## Ca2NI [P63/mmc]
PBEsol results
calculated widest gap near the Fermi level: 2.224 eV
calculated gap between filled and empty levels: 2.224 eV

## Y3Rh2AuIn3 [P31m]
r2SCAN results
lattice constant a: 7.649 Å
lattice constant c: 3.857 Å